{"formula": "Rb4IrF10", "sg": "I4/m, No. 87", "xc": "r2SCAN", "states at the Fermi level per eV per atom of its element (Ir 5d)": 3.76, "states at the Fermi level per eV per atom of its element (F 2p)": 0.46}
{"formula": "BaIn2Sn2", "sg": "I4/mmm, No. 139", "xc": "r2SCAN", "states at the Fermi level per eV per atom of its element (Ba 5d)": 0.33, "states at the Fermi level per eV per atom of its element (In 5s)": 0.15, "states at the Fermi level per eV per atom of its element (In 5p)": 0.20, "states at the Fermi level per eV per atom of its element (Sn 5s)": 0.088, "states at the Fermi level per eV per atom of its element (Sn 5p)": 0.38}
{"formula": "Ti5Pd4Zn", "sg": "Pmmm, No. 47", "xc": "r2SCAN", "states at the Fermi level per eV per atom of its element (Ti 3d)": 1.11, "states at the Fermi level per eV per atom of its element (Pd 4d)": 0.26, "states at the Fermi level per eV per atom of its element (Zn 3d)": 0.019}
{"formula": "BaPd4Ag8", "sg": "I4/mmm, No. 139", "xc": "r2SCAN", "states at the Fermi level per eV per atom of its element (Ba 5d)": 0.29, "states at the Fermi level per eV per atom of its element (Pd 4d)": 0.25, "states at the Fermi level per eV per atom of its element (Ag 4d)": 0.041}
{"formula": "Mg2Pt5In", "sg": "Pbam, No. 55", "xc": "r2SCAN", "states at the Fermi level per eV per atom of its element (Pt 5d)": 0.41, "states at the Fermi level per eV per atom of its element (In 5s)": 0.039, "states at the Fermi level per eV per atom of its element (In 5p)": 0.27}
{"formula": "K2Pa2PuSe6", "sg": "C2/m, No. 12", "xc": "r²SCAN+rVV10", "states at the Fermi level per eV per atom of its element (Pa 6d)": 0.24, "states at the Fermi level per eV per atom of its element (Pa 5f)": 1.00, "states at the Fermi level per eV per atom of its element (Pu 6d)": 0.17, "states at the Fermi level per eV per atom of its element (Pu 5f)": 1.14, "states at the Fermi level per eV per atom of its element (Se 4p)": 0.020}
{"formula": "ZrNiRhIn", "sg": "F-43m", "xc": "r2SCAN", "states at the Fermi level per eV per atom of its element (Zr 4d)": 0.36, "states at the Fermi level per eV per atom of its element (Ni 3d)": 0.41, "states at the Fermi level per eV per atom of its element (Rh 4d)": 0.43, "states at the Fermi level per eV per atom of its element (In 5s)": 0.014, "states at the Fermi level per eV per atom of its element (In 5p)": 0.19}
{"formula": "Ti3Ni4P4", "sg": "Pm, No. 6", "xc": "r2SCAN", "states at the Fermi level per eV per atom of its element (Ti 3d)": 0.47, "states at the Fermi level per eV per atom of its element (Ni 3d)": 0.20, "states at the Fermi level per eV per atom of its element (P 3p)": 0.064}
{"formula": "SrCu2In3", "sg": "P6/mmm, No. 191", "xc": "r2SCAN", "states at the Fermi level per eV per atom of its element (Sr 4d)": 0.36, "states at the Fermi level per eV per atom of its element (Cu 3d)": 0.079, "states at the Fermi level per eV per atom of its element (In 5s)": 0.058, "states at the Fermi level per eV per atom of its element (In 5p)": 0.32}
{"formula": "Ti2Ni9Al", "sg": "P4/mmm, No. 123", "xc": "r2SCAN", "states at the Fermi level per eV per atom of its element (Ti 3d)": 0.11, "states at the Fermi level per eV per atom of its element (Ni 3d)": 0.51, "states at the Fermi level per eV per atom of its element (Al 3p)": 0.061}
{"formula": "Zr2Zn3", "sg": "Cmcm", "xc": "r2SCAN", "states at the Fermi level per eV per atom of its element (Zr 4d)": 1.31, "states at the Fermi level per eV per atom of its element (Zn 3d)": 0.022}
{"formula": "Sc2PdGe2", "sg": "P4/mbm, No. 127", "xc": "r2SCAN", "states at the Fermi level per eV per atom of its element (Sc 3d)": 0.85, "states at the Fermi level per eV per atom of its element (Pd 4d)": 0.37, "states at the Fermi level per eV per atom of its element (Ge 4s)": 0.043, "states at the Fermi level per eV per atom of its element (Ge 4p)": 0.25}